First-principles data

Compound, Space group, System, Theory, Result
MgCd2HgTe4, -, "(11-20) thin film, ca. 9 Å thick, outermost tellurium exchanged for sulfur", DFT-PBEsol, mean distance to the nearest neighbour 2.565 Å; height between the outermost atoms 6.520 Å; distance from a replaced site to the nearest atom of the rest of the film 2.399 Å
(001)-oriented ScGaO3 surface, "C2/c, No. 15", 10.6 Å thick layer, hybrid DFT (HSE06), mean distance to the nearest neighbour 1.847 Å; distance between the film's outermost nuclei 9.231 Å; shortest distance between two atoms 1.755 Å
Ag8Cu, P-31m, "(0001) surface, 6.9 Å film", DFT (r2SCAN), mean distance to the nearest neighbour 2.811 Å; distance between the film's outermost nuclei 4.569 Å; shortest distance between two atoms 2.806 Å
(10-10)-oriented Zr3O surface, "R-3c, No. 167", 8.1 Å thick layer, DFT (r2SCAN), mean distance to the nearest neighbour 2.206 Å; distance between the film's outermost nuclei 6.335 Å; shortest distance between two atoms 2.108 Å
(10-10)-oriented VMoSi surface, "P-62m, No. 189", 11.5 Å thick layer, DFT (r2SCAN), mean distance to the nearest neighbour 2.459 Å; distance between the film's outermost nuclei 9.812 Å; shortest distance between two atoms 2.349 Å
Bi2OS2, "C2/m, No. 12", "isolated sheet, 2 layers thick", HSE06+D3, mean distance to the nearest neighbour 2.374 Å; height between the outermost atoms 8.888 Å; mean spacing of the layers 5.469 Å
(101)-oriented MgZr2As2 surface, "P4/mbm, No. 127", 12.8 Å thick layer, DFT (r2SCAN), mean distance to the nearest neighbour 2.717 Å; distance between the film's outermost nuclei 12.47 Å; shortest distance between two atoms 2.600 Å
Zr4AlC2Sb, P-6m2, "(11-20) surface, 5.0 Å film", DFT (r2SCAN), mean distance to the nearest neighbour 2.350 Å; distance between the film's outermost nuclei 4.172 Å; shortest distance between two atoms 2.152 Å
V2Mo, -, "(110) film, about 11 Å thick, with Ge for the outermost V", DFT-PBEsol, mean distance to the nearest neighbour 2.553 Å; height between the outermost atoms 8.629 Å; distance from a replaced site to the nearest atom of the rest of the film 2.644 Å
W2Mo, I4/mmm, "(101) surface, 11.9 Å film", DFT (r2SCAN), mean distance to the nearest neighbour 2.658 Å; distance between the film's outermost nuclei 10.56 Å; shortest distance between two atoms 2.585 Å
MgPtPd4, Cmmm, "(010) surface, 11.6 Å film", DFT (r2SCAN), mean distance to the nearest neighbour 2.731 Å; distance between the film's outermost nuclei 9.663 Å; shortest distance between two atoms 2.714 Å
(110)-oriented TlCuHfS3 surface, "Cmcm, No. 63", 10.6 Å thick layer, hybrid DFT (HSE06), mean distance to the nearest neighbour 2.450 Å; distance between the film's outermost nuclei 10.22 Å; shortest distance between two atoms 2.206 Å